(101) surface of α-cristobalite SiO2 with 4.9 Q³ silanols/nm², band of the Si-O stretch of OH bonded to Hf and Si (one mode per cell) at the reacting site after the step O-HfCl3* + H2Se → O-HfCl2(SeH)* + HCl (earlier: HfCl4 binds at O-H and loses Cl as HCl), 1.6 nm² cell
functional: HSE06-D3(BJ)
remark: the product may have lower forms
mean bond distance of the stretching bonds: 1.675 Å